Calculations on the (110) TaP surface (I4<sub>1</sub>md, no. 109) (8.2 Å film) with vdW-DF-cx yield a work function Φ of 4.15 eV. Calculations on the (100) VCo<sub>2</sub>NiSi<sub>2</sub> surface (Pmn2<sub>1</sub>, no. 31) (7.3 Å film) with rVV10 yield a work function Φ of 4.86 eV. With DFT-PBEsol, we obtain for the (110) HfTiN<sub>2</sub> surface (P4/mmm, no. 123) (6.6 Å film) a work function Φ of 2.50 eV. With revPBE, we obtain for the (100) D022 CrNi<sub>3</sub> surface (5.2 Å film) (remark: not the ground state) a work function Φ of 4.18 eV. Calculations on the (100) W<sub>2</sub>MoSi<sub>6</sub> surface (C2/m, no. 12) (17.6 Å film) with DFT-PBE yield a work function Φ of 4.75 eV. With DFT-PBE, we obtain for the (0001) surface of La3Sc (P63/mmc) (11.3 Å film) a work function Φ of 3.42 eV. Calculations on the (0001) LiHg<sub>3</sub> surface (P6<sub>3</sub>/mmc, no. 194) (9.4 Å film) with DFT (LDA) yield a work function Φ of 4.35 eV. With vdW-DF-cx, we obtain for the (010) surface of VNbS4 (Cmmm) (4.1 Å film) a work function Φ of 5.27 eV. With r2SCAN+rVV10, we obtain for the (11-20) surface of NiFe (P-6m2) (4.9 Å film) a work function Φ of 4.34 eV. With r2SCAN+rVV10, we obtain for the (110) RuGe surface (Pm-3m, no. 221) (4.2 Å film) (remark: doubtful) a work function Φ of 4.74 eV. Calculations on a (010) thin film of NaO<sub>2</sub> (about 8 Å thick, with C for the outermost O) with DFT-PBEsol yield a work function Φ of 3.17 eV. Calculations on a sheet of CuSnO2 (P4mm) (3 layers) with PBE+D3 (remark: doubtful) yield a work function Φ of 5.02 eV.